{"formula": "ZrTiO4", "sg": "I-4m2", "experimental value": "ZrTiO4 (orthorhombic, Pbcn): density = 5.15 g/cm³ (theoretical density from unit cell)", "xc": "r2SCAN", "ρ_calc [g/cc]": 4.37, "energy relative to the most stable decomposition products [meV/atom]": 56, "E_coh [eV/atom]": 7.10}